First-principles data

r2SCAN+rVV10//rev-vdW-DF2 run on AlH₃(N(CH₃)₃)* → AlH₂(N(CH₃)₃)* + H* on Cu(111) (remark: this method puts whole depositions too far uphill) finished: ΔE_rxn (species adsorbed separately) = -0.16 eV
ωB97X-D3(BJ) run on gaseous Pd(PF3)3⁺, doublet, cation of: tris(trifluorophosphine)palladium finished: zero-point energy correction = 0.877 eV
PBEsol at r2SCAN's lattice run on wurtzite ZnO in P63mc, F on O's site, charge +1, C3v symmetry, atom: the defect's F, with 4 Zn as neighbours finished: highest single-atom vibrational wavenumber with all other atoms frozen = 240 cm-1
ωB97M-V//ωB97X-D3(BJ) run on gas-phase dipolar dissociation e⁻ + IrI(CO)₂ → IrI(CO)⁻ + CO⁺ + e⁻ (remark: not checked against measurements) finished: 0 K thermochemical threshold energy = 13.19 eV